Calculated properties

Crystal & Symmetry & Method & Cell volume per atom [Å3/atom] \\
\hline
MgCrV(PO₄)₂(OH)₂ & P1̄ & r2SCAN+U & 10 \\